{"compound": "HfSe2", "system": "neutral Se vacancy in a sheet, in-plane biaxial strain ε = +1%, 36-atom cell, Hf-rich limit", "method": "PBEsol", "remark": "doubtful", "formation energy [eV]": 1.0}
{"compound": "ClFLi2", "space_group": "No. 156", "method": "r2SCAN0+D4", "calculated band gap [eV]": 7.7}
{"compound": "ordered Ge1.5Si1.5N4", "space_group": "No. 6", "system": "neutral Ge vacancy (site 1 of 3), supercell of 28 atoms", "method": "B3LYP", "calculated widest gap near the Fermi level [eV]": 2.656, "calculated gap between filled and empty levels [eV]": 0.000, "net spin moment of the cell [μB]": 4, "largest spin moment on one atom [μB]": 0.734}
{"compound": "C3Ge4Si3", "space_group": "No. 8", "system": "substitutional Sb impurity at the Ge site (site 3 of 4), substitution level 1/12", "method": "LDA", "remark": "doubtful: it includes the strain energy of another functional's geometry", "substitution energy [eV]": 1.8}